According to band alignment (HSE06, as a correction to r2SCAN+rVV10), the (0001) surface plane of Pb2CdB2O6 (space group P-3) (against: CdTe) has a HSE06 conduction band offset relative to CdTe for the most stable surface of 3 eV, a HSE06 hole injection barrier from CdTe at the lowest-energy surface of -0.28 eV and a minimum band offset relative to CdTe (HSE06) of -0.28 eV.